Formula, Method, Calculated bandgap energy [eV], observed
L12 Zr3Al, r2SCAN, 0.0, "band gap 0 eV (a metal, no gap)"